Simulation summary

## Hf2W2N5 (C2/m), +4.5% biaxial strain in the (001) plane, other dimensions held
optB88-vdW results
near-Fermi-level density of states (DOS, window half-width ≈ 0.2 eV): 0.246 states/eV per atom

## hexagonal close-packed Ir, (0001) biaxial strain, ε = -3%
DFT (PBE) results
near-Fermi-level density of states (DOS, window half-width ≈ 0.2 eV): 1.158 states/eV per atom
average v_F: 5.702 10⁵ m/s
strain energy: 53.81 meV per atom
direction-averaged in-plane stress σ_ip (positive for tension): -22.10 GPa

## rhombohedral CGe₂Si₇ (R3m)
GFN1-xTB (tight binding) results
near-Fermi-level density of states (DOS, window half-width ≈ 0.2 eV): 0.070 states/eV per atom

## HfZrTiN3 (P3m1)
SCAN results
near-Fermi-level density of states (DOS, window half-width ≈ 0.2 eV): 0.330 states/eV per atom

## CaTiB4C4 (P4/m)
DFT (PBEsol) results
near-Fermi-level density of states (DOS, window half-width ≈ 0.2 eV): 0.133 states/eV per atom

## orthorhombic CoIrRuTa (Pmmm), (100) biaxial strain, ε = -0.5%
DFT (PBEsol) results
near-Fermi-level density of states (DOS, window half-width ≈ 0.2 eV): 0.822 states/eV per atom
average v_F: 4.039 10⁵ m/s
strain energy: 0.885 meV per atom
direction-averaged in-plane stress σ_ip (positive for tension): -2.146 GPa

## orthorhombic MoTiSi₄ (Amm2), +2.4% equibiaxial strain in (100), other strain components zero
DFT (PBEsol) results
near-Fermi-level density of states (DOS, window half-width ≈ 0.2 eV): 0.628 states/eV per atom
direction-averaged in-plane stress σ_ip (positive for tension): 6.673 GPa

## NiAl (R-3m), +1.6% uniaxial strain along [1-100]
AM05 results
near-Fermi-level density of states (DOS, window half-width ≈ 0.2 eV): 0.395 states/eV per atom
average v_F: 6.392 10⁵ m/s

## TiVGe2Si2 (C2), +1.2% shear strain between [010] and [100]
DFT (r2SCAN) results
near-Fermi-level density of states (DOS, window half-width ≈ 0.2 eV): 0.340 states/eV per atom
strain energy: 0.715 meV per atom
stress in shear: 1.352 GPa

## trigonal SnAuIn₂ (P3m1)
DFT (PBEsol) results
near-Fermi-level density of states (DOS, window half-width ≈ 0.2 eV): 0.486 states/eV per atom

## TaRu3 (Pm-3m)
DFT (PBE) results
near-Fermi-level density of states (DOS, window half-width ≈ 0.2 eV): 1.090 states/eV per atom
average v_F: 4.922 10⁵ m/s
Hill-averaged shear modulus G_H: 133.8 GPa
Young's modulus (Voigt–Reuss–Hill average): 347.6 GPa
elastic stiffness coefficient c11: 404.4 GPa
elastic stiffness coefficient c12: 229.1 GPa

## rhombohedral HfBaCCl (R3m)
revTPSS results
near-Fermi-level density of states (DOS, window half-width ≈ 0.2 eV): 0.353 states/eV per atom
average v_F: 5.110 10⁵ m/s